DFT results

We ran DFT-r2SCAN on CaNiAs (space group P-6m2) and found that its field gradient Vzz (Ca) is -1.04 ×10²¹ V/m², its field gradient's asymmetry (Ca) is 0.00, its quadrupole coupling size (Ca) is 1.03 MHz, its highest NQR line (Ca) is 0.220 MHz, its field gradient Vzz (Ni) is 1.86 ×10²¹ V/m² and its field gradient's asymmetry (Ni) is 0.00.
When Na$_{2}$CuHgBr$_{6}$ (space group P1) is calculated with r²SCAN+U+rVV10, the volume is 28.0 Å³ per atom.
We ran DFT-r2SCAN on RbCuCoSe3 (space group P21/m) and found that its formation energy is -0.56 eV per atom.
When Li2UMoO6 (space group P1, No. 1) is calculated with r²SCAN+U, the sizes of spin moments (with spin-orbit coupling, Mo) is 1.05 μB.
We ran DFT-r2SCAN on scheelite-type sodium periodate and found that its shear modulus is 18.2 GPa, its Young's modulus is 46.4 GPa, its Poisson ratio is 0.27, its density is 4.24 g/cm³, its hydrostatic bulk modulus is 34.0 GPa and its universal anisotropy index is 0.13. As measured, it has a density of 4.174 g/cm³ (tetragonal, 298 K).
We ran DFT-r2SCAN on Y4O (space group Pm-3m) and found that its mean Bader charge (Y) is 0.40 e and its mean Bader charge (O) is -1.60 e.
We ran DFT-r2SCAN on Mg$_{9}$InSn$_{2}$ (space group P4/mmm) and found that its shear modulus is 26.5 GPa, its Young's modulus is 66.9 GPa, its Poisson ratio is 0.26, its density is 3.57 g/cm³, its hydrostatic bulk modulus is 47.1 GPa and its universal anisotropy index is 0.07.
We ran DFT-r2SCAN on YMg$_{3}$Al$_{8}$ (space group P3m1) and found that its states at the Fermi level per eV per atom of its element (Y 4d) is 0.60 and its states at the Fermi level per eV per atom of its element (Al 3p) is 0.22.